Simulation summary

We ran r2SCAN on Sr₂CaPbTe₄ (P2/m) and found that its static dielectric constant is 17.